Simulation summary

Cu2NF (space group P-4m2) by PBEsol => near-Fermi-level density of states (DOS, window half-width ≈ 0.2 eV) 0.336 states/eV per atom, mean magnitude of the group velocity on the Fermi surface 3.435 10⁵ m/s
VScSiGe (space group Pmc21) by SCAN => near-Fermi-level density of states (DOS, window half-width ≈ 0.2 eV) 0.350 states/eV per atom
Ta2S5 (space group I4/mmm) by PBE => near-Fermi-level density of states (DOS, window half-width ≈ 0.2 eV) 0.435 states/eV per atom, total energy with respect to the Pmm2 structure 88.94 meV atom⁻¹
CrMoSi2 (space group P21) by r2SCAN => near-Fermi-level density of states (DOS, window half-width ≈ 0.2 eV) 0.817 states/eV per atom